Calculated properties

Calculations on MoWIr2Rh6Ni6 (I-42m) with MS-PBEl (remark: doubtful: it includes the strain energy of another functional's geometry) yield an E_mix (ref. MoIrRh3Ni3 and WIrRh3Ni3, both P-4m2) of -4.053 meV atom⁻¹.